DFT results

BaNi$_4$O$_8$ in R$\bar{3}$m by hybrid DFT (HSE06) => magnetic moment per atom 0.0 Bohr magnetons per atom
La$_2$NO in P4/mmm by DFT (r2SCAN) => ρ$_{calc}$ 7.18 g/cc, decomposition energy ΔE$_d$ (compound minus competing phases) 27 meV/atom, cohesion energy 6.22 eV atom⁻¹, DOS at E$_F$ 0.29 per eV per atom